Within r2SCAN, the (210) surface of Ca2BN2H (space group Pnma) is found to have a surface energy of 0.64 J/m².